Computed values

With r2SCAN+rVV10, we obtain for tetragonal Ag2CuVTe4 (P-42m) a crystal density of 6.00 g/cc, an E_hull (compound itself excluded from the hull) of 63 meV atom⁻¹ and an atomization energy per atom of 3.37 eV/atom.